Computed values

Compound  Space group  Method  Result
GdYb3V4O16  No. 21  r2SCAN  nearest neighbours (V–O) 1.70 Å; nearest neighbours (Yb–O) 2.25 Å; nearest neighbours (Gd–O) 2.33 Å
Sr6ZnRu2O12  C2/m  r2SCAN  field gradient Vzz (Zn) -5.40 ×10²¹ V/m²; field gradient's asymmetry (Zn) 0.05; quadrupole coupling size (Zn) 15.9 MHz; highest NQR line (Zn) 4.78 MHz; field gradient Vzz (Ru) 0.89 ×10²¹ V/m²; field gradient's asymmetry (Ru) 0.76